First-principles data

When Al_Si-Al_Si in 4H-silicon carbide (4H polytype, charge 0, spin 1, on the quasi-cubic site of Si and the quasi-cubic site of Si, about Cs symmetry, nucleus: Si with 4 C at 1.86 to 1.89 Å, 3.57 Å from the atom with the most spin, mean of 2 alike) is calculated with DD-PBE0 on HSE06 geometries (remark: the ground state is unsure; probably depends on the cell's size; the isotropic part lacks core polarization), the Si-29 contact hyperfine constant is 7.25 MHz and the anisotropic ²⁹Si hyperfine constant b (A∥ = a + 2b) is -0.32 MHz.
We ran PBEsol on HSE06 geometries on Pt_Si-Se_Si in silicon-I (charge 0, spin 1, about C3v symmetry, nucleus: Si with 4 Si at 2.35 to 2.36 Å, 6.0 Å from the atom with the most spin, mean of 3 alike) (remark: the ground state is unsure; a mean over unlike nuclei or directions; not a gapped ground state in this method; sensitive to the k-mesh; the isotropic part lacks core polarization) and found that its Si-29 contact hyperfine constant is -5.02 MHz and its anisotropic ²⁹Si hyperfine constant b (A∥ = a + 2b) is -0.49 MHz.